First-principles data

Ag4CoCu3 (space group #156) / PBEsol+DMFT / largest lasting moment of a d shell in the paramagnet: 1.432 μB / largest instantaneous moment of a d shell: 1.768 μB / mass enhancement of the quasiparticles: 3.722
Ba2NaO6Pt (space group #123) / SevenNet-0 (machine-learned potential) / elastic constant C44: 24.62 GPa / Poisson's ratio (Hill average): 0.349 / longitudinal speed of sound in a polycrystal: 4.533 km/s / transverse speed of sound in a polycrystal: 2.185 km/s / elastic Debye temperature: 297.9 K
GeP4Pd2Si5 (space group #1), -3% uniaxial strain parallel to [010] / DFT-HSE06 / volume: 17 Å³ per atom
MnAu5 (space group Pmmn), spins alternating (010) planes / DFT-r2SCAN / volume: 17 Å³ per atom
Ga5InP4Sb2 (space group #156) / rSCAN (remark: doubtful: it includes the strain energy of another functional's geometry) / energy of formation: -0.3 eV per atom
Ga6MnNi5 (space group #71), +1% isotropic strain within the (001) plane / PBEsol+DMFT (remark: not the ground state) / largest lasting moment of a d shell in the paramagnet: 1.922 μB / largest instantaneous moment of a d shell: 2.577 μB
Co2NbSi4Ta (space group #115) / DFT-r2SCAN / density of states within about 0.2 eV of the Fermi level: 0.735 states/eV per atom
Al7Mo6 (space group #166) / optB88-vdW / density of states within about 0.4 eV of the Fermi level: 0.574 states/eV per atom